Computed values

Task: estimate the EV93 result for Cu$_2$SiS$_3$ (110) (space group Cmc2$_1$) (5.4-Å-thick slab).
Answer: valence band maximum below the vacuum level 4.9 eV

Task: estimate the rVV10 result for a two-dimensional (2D) nanosheet of Hf$_3$S$_4$Se$_2$ (space group P31m) (1L).
Answer: valence band maximum below the vacuum level 6.1 eV

Q: What does HSE06 give for lithium chloride (110) (space group F-43m) (11.5-Å-thick slab)?
A: The valence band maximum below the vacuum level is 8.5 eV.

Task: estimate the PBEsol result for SrAgTeF (100) (space group P4/nmm) (6.4-Å-thick slab).
Answer: valence band maximum below the vacuum level 3.2 eV

Task: estimate the LDA result for the (110) surface of SiN2 (space group Pa-3) (9.4 Å film).
Answer: valence band maximum below the vacuum level 5.9 eV

Task: estimate the r2SCAN+D3(BJ) result for a two-dimensional (2D) nanosheet of Sn$_2$PtS$_6$ (space group C2/m) (1L).
Answer: valence band maximum below the vacuum level 6.6 eV

Task: estimate the r2SCAN+D3(BJ)-ATM result for the (11-20) surface of CaZnOS (space group P63mc) (7.5 Å film).
Answer: valence band maximum below the vacuum level 5.5 eV

Task: estimate the HSE06 result for Cd$_4$MnS$_4$Se (100) (space group I-4) (18.3-Å-thick slab).
Answer: valence band maximum below the vacuum level 6.1 eV

Q: What does optB88-vdW give for Li$_3$Ba$_2$NbN$_4$ (001) (space group C2/c) (19.1-Å-thick slab)?
A: The valence band maximum below the vacuum level is 3.3 eV.

Task: estimate the r2SCAN result for plutonium oxychloride (100) (space group P4/nmm) (5.9-Å-thick slab).
Answer: valence band maximum below the vacuum level 3.0 eV

Q: What does r2SCAN give for a neutral Si vacancy in a sheet of AlPSiS (48-atom cell) (remark: doubtful)?
A: The valence band maximum below the vacuum level is 6.0 eV.

Q: What does HSE06 give for a (110)-oriented film of ordered Cd$_{0.5}$Zn$_{0.5}$S (thickness ≈ 10 Å, indexed as {21-30} in the underlying hexagonal cell, O substituted for the outermost S)?
A: The valence band maximum below the vacuum level is 6.8 eV.

Task: estimate the r2SCAN+rVV10 result for a two-dimensional (2D) nanosheet of TiMnS$_4$ (space group P2/m) (N = 2 layers).
Answer: valence band maximum below the vacuum level 5.9 eV

Task: estimate the HLE16 result for RbAgH$_2$Br$_4$ (100) (space group I222) (9.2-Å-thick slab).
Answer: valence band maximum below the vacuum level 7.1 eV

Task: estimate the HSE06 result for the (100) surface of Ca2HfO4 (space group Pbam) (11.4 Å film).
Answer: valence band maximum below the vacuum level 6.6 eV

Task: estimate the HSE06 result for perovskite calcium metaplumbate (100) (8.9-Å-thick slab).
Answer: valence band maximum below the vacuum level 7.0 eV

Task: estimate the PBEsol+D3(BJ) result for SrCF (010) (space group C2/m) (10.2-Å-thick slab).
Answer: valence band maximum below the vacuum level 4.5 eV

Task: estimate the PBEsol+D3(BJ) result for BeZnTe$_2$ (010) (space group Cm) (4.1-Å-thick slab).
Answer: valence band maximum below the vacuum level 5.5 eV

Q: What does PBEsol give for InGa$_2$N$_2$As (11-20) (space group P3m1) (7.1-Å-thick slab)?
A: The valence band maximum below the vacuum level is 5.0 eV.

Q: What does LDA give for a sheet of PbAt2 (space group R-3m) (1 layer)?
A: The valence band maximum below the vacuum level is 6.2 eV.

Task: estimate the HSE06@PBE result for the (010) surface of In2AlSb3 (space group Imm2) (13.6 Å film).
Answer: valence band maximum below the vacuum level 4.8 eV

Q: What does r2SCAN+D3(BJ) give for a two-dimensional (2D) nanosheet of tin diselenide (space group R-3m) (N = 5 layers)?
A: The valence band maximum below the vacuum level is 6.3 eV.

Q: What does HSE06 give for the (11-20) surface of In4P3As (space group R3m) (4.2 Å film)?
A: The valence band maximum below the vacuum level is 5.7 eV.

Q: What does vdW-DF2 give for a two-dimensional (2D) nanosheet of cadmium iodide?
A: The valence band maximum below the vacuum level is 6.6 eV.